TaFeNi2 (P4/mmm) | PBEsol | lowest optical phonon at the zone centre (negative if imaginary) 160.7 cm⁻¹
triclinic C$_{10}$H$_{16}$O$_{5}$ (No. 1) | rVV10 | lowest optical phonon at the zone centre (negative if imaginary) 61.07 cm⁻¹
tetragonal Co$_{3}$Ag$_{2}$ (No. 139) | PET-OMat-S (machine-learned potential) | lowest optical phonon at the zone centre (negative if imaginary) 82.33 cm⁻¹
Ta8Si (I4/mmm) | MACE-MPA-0 (machine-learned potential) | lowest optical phonon at the zone centre (negative if imaginary) 54.19 cm⁻¹
tetragonal RhSi$_{4}$O$_{10}$ (No. 130) | rVV10 | lowest optical phonon at the zone centre (negative if imaginary) -51.39 cm⁻¹
Zr2PbP (P63/mmc) | PET-OMat-S (machine-learned potential) | lowest optical phonon at the zone centre (negative if imaginary) 47.25 cm⁻¹
BaCuIn (C2/m) | PET-OMat-S (machine-learned potential) | lowest optical phonon at the zone centre (negative if imaginary) 60.04 cm⁻¹
tetragonal Zn$_{5}$Hg$_{2}$Te$_{7}$ (No. 119) | MACE-MPA-0+D3(BJ) (machine-learned potential) | lowest optical phonon at the zone centre (negative if imaginary) 16.05 cm⁻¹
trigonal Al$_{3}$AgNi$_{2}$ (No. 156) | EAM (force field) (remark: doubtful: it relaxed to a cell whose proportions differ from the given one's by over 8%) | lowest optical phonon at the zone centre (negative if imaginary) 50.12 cm⁻¹
tetragonal In$_{2}$CaSe$_{4}$ (No. 111) | PET-OMat-S (machine-learned potential) | lowest optical phonon at the zone centre (negative if imaginary) 47.40 cm⁻¹
Ge2Sn2STe3 (P4/mmm) | PET-OMAD-S (machine-learned potential) | lowest optical phonon at the zone centre (negative if imaginary) -104.8 cm⁻¹
rhombohedral IrBa$_{4}$S$_{6}$ (No. 167) | MACE-MPA-0 (machine-learned potential) | lowest optical phonon at the zone centre (negative if imaginary) 36.96 cm⁻¹